Simulation summary

According to HSE06 on r2SCAN geometries, an O atom (bonded to 1 Ga and 3 Zn; 3.20 Å from the defect) at an O vacancy holding one H (charge -1; as H on metal; the missing O was bonded to 1 Ga and 3 Zn; nearest metals Zn at 1.7 Å, Ga at 1.8 Å, Zn at 2.1 Å, Zn at 2.1 Å and Ga at 3.4 Å) in amorphous In-Ga-Zn oxide (In:Ga:Zn = 1:3:6) (remark: such values missed their lab check; a learned potential made the glass; it may ionize in a larger cell; metals trap two of the electrons, and in HSE06 such forms are almost never as stable as charge +1) has a quadrupole coupling C_Q of ¹⁷O of 2.94 MHz. At the LAK on r2SCAN geometries level, an O atom (bonded to 2 In and 2 Ga; to 1 In and 2 Ga without the defect; 3.97 Å from the defect) at an O vacancy with one H 3.7 Å away (charge -1; as H on metal; the missing O was bonded to 2 In and 1 Ga; the metals nearest to the vacant site are In at 2.0 Å, In at 2.0 Å, In at 3.4 Å, In at 3.4 Å and In at 3.5 Å) in amorphous In-Ga oxide (In:Ga = 3:1) (remark: such values missed their lab check; a learned potential made the glass; metals trap two of the electrons, and in HSE06 such forms are almost never as stable as charge +1) shows a quadrupole coupling C_Q of ¹⁷O of 2.28 MHz. At the LAK on r2SCAN geometries level, an O atom (bonded to 2 In and 1 Ga at 1.82 to 2.34 Å) in amorphous indium gallium oxide with an atomic In:Ga ratio of 1:1 (quenched, defect-free, sample ID 6) (remark: such values missed their lab check; a learned potential made the glass) shows a quadrupole coupling C_Q of ¹⁷O of 3.43 MHz. At the LAK on r2SCAN geometries level, an O atom (bonded to 2 In and 2 Zn; 2.94 Å from the defect) at interstitial H (charge -1; as H on metal; nearest metals Ga at 1.7 Å, In at 1.9 Å, Zn at 2.8 Å, Zn at 2.9 Å and Zn at 3.2 Å) in non-crystalline In–Ga–Zn oxide with [In]:[Ga]:[Zn] = 1:1:2 (remark: such values missed their lab check; a learned potential made the glass; usually not the lowest form at this charge) shows a quadrupole coupling C_Q of ¹⁷O of -2.24 MHz. According to r2SCAN with semicore states, an O atom (bonded to 3 Ga at 1.82 to 2.02 Å) in amorphous-phase Ga2O3 (quenched, defect-free, sample ID 8) (remark: such values missed their lab check; a learned potential made the glass; the sign means little, as η is near 1) has a quadrupole coupling C_Q of ¹⁷O of -4.83 MHz. At the r²SCAN level, an O atom (bonded to 1 In, 1 Ga and 2 Zn; 2.72 Å from the defect) at an O vacancy holding one H (charge -1; as H on metal; the missing O was bonded to 2 In and 1 Ga; nearest metals Ga at 1.6 Å, In at 1.6 Å, In at 2.8 Å, Ga at 3.2 Å and Zn at 3.5 Å) in non-crystalline In–Ga–Zn oxide with [In]:[Ga]:[Zn] = 2:1:2 (remark: such values missed their lab check; a learned potential made the glass; it may ionize in a larger cell; metals trap two of the electrons, and in HSE06 such forms are almost never as stable as charge +1) shows a quadrupole coupling C_Q of ¹⁷O of -1.83 MHz and a field-gradient asymmetry η of 0.78. At the LAK on r2SCAN geometries level, an O atom (bonded to 1 Ga and 2 Zn; 3.90 Å from the defect) at interstitial H (charge -1; as H on metal; nearest metals Ga at 1.6 Å, Zn at 2.1 Å, Ga at 2.9 Å, Zn at 3.0 Å and Zn at 3.3 Å) in amorphous Ga-Zn oxide (Ga:Zn = 1:1) (remark: such values missed their lab check; a learned potential made the glass; usually not the lowest form at this charge) shows a quadrupole coupling C_Q of ¹⁷O of -3.84 MHz. According to HSE06 on r2SCAN geometries, an O atom (bonded to 2 In and 1 Ga; 2.46 Å from the defect) at interstitial H (charge -1; as a hydroxyl; nearest metals Ga at 2.4 Å, In at 2.6 Å, Ga at 2.7 Å, Ga at 2.9 Å and Ga at 2.9 Å) in amorphous indium gallium oxide with an atomic In:Ga ratio of 1:5 (remark: such values missed their lab check; a learned potential made the glass; metals trap two of the electrons, and in HSE06 such forms are almost never as stable as charge +1) has a quadrupole coupling C_Q of ¹⁷O of 5.15 MHz. According to r²SCAN, an O atom (bonded to 2 In and 1 Zn; 3.14 Å from the defect) at an O vacancy (charge +2; the missing O was bonded to 3 In; nearest metals In at 2.4 Å, In at 2.5 Å, Zn at 2.8 Å, In at 3.2 Å and In at 3.4 Å) in amorphous In-Zn oxide (In:Zn = 2:1) (remark: such values missed their lab check; a learned potential made the glass) has a quadrupole coupling C_Q of ¹⁷O of 3.87 MHz and a field-gradient asymmetry η of 0.79. According to LAK on r2SCAN geometries, an O atom (bonded to 2 In and 1 Zn; 3.83 Å from the defect) at interstitial H (charge -1; as H on metal; nearest metals In at 1.8 Å, Zn at 2.7 Å, In at 2.8 Å, Zn at 2.9 Å and Zn at 2.9 Å) in amorphous indium zinc oxide with an atomic In:Zn ratio of 1:5 (remark: such values missed their lab check; a learned potential made the glass; usually not the lowest form at this charge; includes a lasting rearrangement of the glass) has a quadrupole coupling C_Q of ¹⁷O of 4.34 MHz. According to LAK on r2SCAN geometries, an O atom (bonded to 2 In and 1 Zn; 3.97 Å from the defect) at an O vacancy holding two H (charge +2; as one H on metal and a hydroxyl; the missing O was bonded to 1 In and 2 Ga; nearest metals Ga at 1.9 Å, In at 1.9 Å, Ga at 3.1 Å, Ga at 3.2 Å and Ga at 3.6 Å) in non-crystalline In–Ga–Zn oxide with [In]:[Ga]:[Zn] = 2:3:1 (remark: such values missed their lab check; a learned potential made the glass; includes a lasting rearrangement of the glass) has a quadrupole coupling C_Q of ¹⁷O of 4.43 MHz. At the HSE06 on r2SCAN geometries level, an O atom (bonded to 1 In and 3 Zn; 2.91 Å from the defect) at an O vacancy (charge +2; the missing O was bonded to 3 In and 1 Zn; nearest metals In at 2.2 Å, Zn at 2.4 Å, In at 2.4 Å, In at 2.5 Å and Zn at 2.8 Å) in non-crystalline In–Ga–Zn oxide with [In]:[Ga]:[Zn] = 2:1:3 (remark: such values missed their lab check; a learned potential made the glass; the sign means little, as η is near 1) shows a quadrupole coupling C_Q of ¹⁷O of 2.75 MHz. At the LAK on r2SCAN geometries level, an O atom (bonded to 1 In and 2 Zn; to 1 In, 1 Ga and 2 Zn without the defect; 3.05 Å from the defect) at interstitial H (charge -1; as a hydroxyl; nearest metals Zn at 2.5 Å, Zn at 2.6 Å, In at 2.8 Å, Ga at 2.9 Å and Zn at 3.1 Å) in reduced-density amorphous InGaZnO4 (ρ = 5.24 g cm⁻³) (remark: such values missed their lab check; a learned potential made the glass; the structure isn't a minimum in HSE06; metals trap two of the electrons, and in HSE06 such forms are almost never as stable as charge +1) shows a quadrupole coupling C_Q of ¹⁷O of 4.17 MHz. According to HSE06 on r2SCAN geometries, an O atom (bonded to 3 Ga; 2.85 Å from the defect) (the higher in coupling of 2 such) at an O vacancy holding one H (charge +1; as H on metal; the missing O was bonded to 3 Ga; nearest metals Ga at 1.7 Å, Ga at 1.9 Å, Ga at 2.4 Å, Ga at 3.6 Å and Ga at 3.8 Å) in amorphous In-Ga-Zn oxide (In:Ga:Zn = 1:4:1) (remark: such values missed their lab check; a learned potential made the glass) has a quadrupole coupling C_Q of ¹⁷O of 6.22 MHz. At the r2SCAN with semicore states level, an O atom (bonded to 3 In and 1 Ga at 2.11 to 2.22 Å) in amorphous In-Ga-Zn oxide (In:Ga:Zn = 3:2:1) (defect-free, quenched sample 3) (remark: such values missed their lab check; a learned potential made the glass) shows a quadrupole coupling C_Q of ¹⁷O of 2.03 MHz. At the HSE06 on r2SCAN geometries level, an O atom (bonded to 1 In and 2 Ga; 2.76 Å from the defect) at an O vacancy (charge +2; the missing O was bonded to 2 In and 1 Ga; nearest metals Ga at 2.0 Å, In at 2.3 Å, In at 2.5 Å, Ga at 2.7 Å and In at 3.0 Å) in amorphous indium gallium oxide with an atomic In:Ga ratio of 2:1 (remark: such values missed their lab check; a learned potential made the glass) shows a quadrupole coupling C_Q of ¹⁷O of -4.14 MHz. According to LAK on r2SCAN geometries, an O atom (bonded to 2 In, 1 Ga and 1 Zn at 1.91 to 2.20 Å) in amorphous In-Ga-Zn oxide (In:Ga:Zn = 1:2:1) (defect-free, quenched sample 7) (remark: such values missed their lab check; a learned potential made the glass) has a quadrupole coupling C_Q of ¹⁷O of -2.36 MHz. According to LAK on r2SCAN geometries, an O atom (bonded to 4 In; 2.50 Å from the defect) at an O vacancy holding one H (charge -1; as H on metal; the missing O was bonded to 4 In; nearest metals In at 2.0 Å, In at 2.2 Å, In at 2.3 Å, In at 2.4 Å and Zn at 3.3 Å) in amorphous In-Zn oxide (In:Zn = 5:1) (remark: such values missed their lab check; a learned potential made the glass; it may ionize in a larger cell; metals trap two of the electrons, and in HSE06 such forms are almost never as stable as charge +1) has a quadrupole coupling C_Q of ¹⁷O of 1.78 MHz. At the LAK on r2SCAN geometries level, an O atom (bonded to 3 Ga at 1.86 to 1.91 Å) (the higher in coupling of 2 such) in amorphous gallium zinc oxide with an atomic Ga:Zn ratio of 5:1 (quenched, defect-free, sample ID 3) (remark: such values missed their lab check; a learned potential made the glass) shows a quadrupole coupling C_Q of ¹⁷O of 5.95 MHz. According to r2SCAN with semicore states, an O atom (bonded to 1 In and 3 Zn at 1.98 to 2.12 Å) in non-crystalline In–Ga–Zn oxide with [In]:[Ga]:[Zn] = 1:1:4 (quenched, defect-free, sample ID 5) (remark: such values missed their lab check; a learned potential made the glass) has a quadrupole coupling C_Q of ¹⁷O of -2.02 MHz. According to LAK on r2SCAN geometries, an O atom (bonded to 3 In and 1 Ga; 2.48 Å from the defect) at interstitial H (charge -1; as H on metal; nearest metals In at 1.8 Å, Ga at 1.9 Å, Ga at 2.7 Å, Ga at 3.2 Å and In at 3.2 Å) in non-crystalline In–Ga–Zn oxide with [In]:[Ga]:[Zn] = 2:1:1 (remark: such values missed their lab check; a learned potential made the glass; the structure isn't a minimum in HSE06; usually not the lowest form at this charge; includes a lasting rearrangement of the glass) has a quadrupole coupling C_Q of ¹⁷O of 3.26 MHz. At the HSE06 on r2SCAN geometries level, an O atom (bonded to 1 Ga and 2 Zn; 3.77 Å from the defect) at interstitial H (charge +1; as a hydroxyl; nearest metals Ga at 2.4 Å, Zn at 2.4 Å, Zn at 2.5 Å, Ga at 2.6 Å and Zn at 2.7 Å) in amorphous gallium zinc oxide with an atomic Ga:Zn ratio of 1:5 (remark: such values missed their lab check; a learned potential made the glass) shows a quadrupole coupling C_Q of ¹⁷O of 4.48 MHz. At the r²SCAN level, an O atom (bonded to 1 In and 2 Ga; 2.87 Å from the defect) at an O vacancy holding one H (charge +1; as H on metal; the missing O was bonded to 2 In and 2 Zn; nearest metals Zn at 2.0 Å, In at 2.1 Å, In at 2.1 Å, Ga at 3.7 Å and Ga at 3.7 Å) in non-crystalline In–Ga–Zn oxide with [In]:[Ga]:[Zn] = 5:1:6 (remark: such values missed their lab check; a learned potential made the glass; includes a lasting rearrangement of the glass) shows a quadrupole coupling C_Q of ¹⁷O of 4.34 MHz and a field-gradient asymmetry η of 0.30. According to r²SCAN, an O atom (bonded to 1 In and 2 Ga; 2.94 Å from the defect) at interstitial H (charge -1; as H on metal; nearest metals In at 1.8 Å, In at 1.9 Å, Ga at 2.6 Å, Ga at 3.0 Å and Ga at 3.1 Å) in amorphous indium gallium oxide with an atomic In:Ga ratio of 1:2 (remark: such values missed their lab check; a learned potential made the glass; usually not the lowest form at this charge; includes a lasting rearrangement of the glass) has a quadrupole coupling C_Q of ¹⁷O of 5.53 MHz and a field-gradient asymmetry η of 0.29. According to LAK on r2SCAN geometries, an O atom (bonded to 1 In and 3 Zn at 2.00 to 2.08 Å) in amorphous indium zinc oxide with an atomic In:Zn ratio of 1:3 (quenched, defect-free, sample ID 7) (remark: such values missed their lab check; a learned potential made the glass; the sign means little, as η is near 1) has a quadrupole coupling C_Q of ¹⁷O of -1.69 MHz. At the r²SCAN level, an O atom (bonded to 2 Ga and 1 Zn; 2.73 Å from the defect) at interstitial H (charge -1; as a hydroxyl; nearest metals Ga at 2.4 Å, Zn at 2.4 Å, In at 2.7 Å, Ga at 3.0 Å and Ga at 3.0 Å) in amorphous In-Ga-Zn oxide (In:Ga:Zn = 1:3:2) (remark: such values missed their lab check; a learned potential made the glass; metals trap two of the electrons, and in HSE06 such forms are almost never as stable as charge +1) shows a quadrupole coupling C_Q of ¹⁷O of -4.46 MHz and a field-gradient asymmetry η of 0.77. At the r2SCAN with semicore states level, an O atom (bonded to 1 Ga and 2 Zn at 1.81 to 1.93 Å) in amorphous Ga-Zn oxide (Ga:Zn = 2:1) (defect-free, quenched sample 6) (remark: such values missed their lab check; a learned potential made the glass) shows a quadrupole coupling C_Q of ¹⁷O of 5.10 MHz. According to LAK on r2SCAN geometries, an O atom (bonded to 4 In; 2.68 Å from the defect) at interstitial H (charge -1; as H on metal; nearest metals In at 1.9 Å, In at 2.0 Å, In at 2.7 Å, In at 2.9 Å and In at 3.5 Å) in amorphous In-Ga-Zn oxide (In:Ga:Zn = 4:1:1) (remark: such values missed their lab check; a learned potential made the glass; usually not the lowest form at this charge) has a quadrupole coupling C_Q of ¹⁷O of -2.60 MHz. At the LAK on r2SCAN geometries level, an O atom (bonded to 2 In and 2 Zn; 3.37 Å from the defect) at interstitial H (charge +1; as a hydroxyl; nearest metals Zn at 2.5 Å, In at 2.6 Å, Zn at 2.6 Å, Zn at 2.6 Å and In at 3.0 Å) in amorphous indium zinc oxide with an atomic In:Zn ratio of 1:2 (remark: such values missed their lab check; a learned potential made the glass; includes a lasting rearrangement of the glass) shows a quadrupole coupling C_Q of ¹⁷O of -1.94 MHz. According to LAK on r2SCAN geometries, an O atom (bonded to 2 In and 2 Zn; 2.85 Å from the defect) at an O vacancy with one H 4.6 Å away (charge -1; as H on metal; the missing O was bonded to 3 In and 1 Zn; the metals nearest to the vacant site are In at 1.7 Å, In at 2.3 Å, In at 2.5 Å, In at 2.5 Å and Zn at 3.5 Å) in amorphous indium zinc oxide with an atomic In:Zn ratio of 1:1 (remark: such values missed their lab check; a learned potential made the glass; it may ionize in a larger cell; metals trap two of the electrons, and in HSE06 such forms are almost never as stable as charge +1) has a quadrupole coupling C_Q of ¹⁷O of -1.32 MHz. According to HSE06 on r2SCAN geometries, an O atom (bonded to 2 In and 1 Zn; 2.84 Å from the defect) at interstitial H (charge -1; as a hydroxyl; nearest metals Zn at 2.5 Å, Ga at 2.7 Å, In at 2.7 Å, Zn at 2.7 Å and In at 2.9 Å) in non-crystalline In–Ga–Zn oxide with [In]:[Ga]:[Zn] = 3:1:1 (remark: such values missed their lab check; a learned potential made the glass; it may ionize in a larger cell; metals trap two of the electrons, and in HSE06 such forms are almost never as stable as charge +1) has a quadrupole coupling C_Q of ¹⁷O of 4.74 MHz.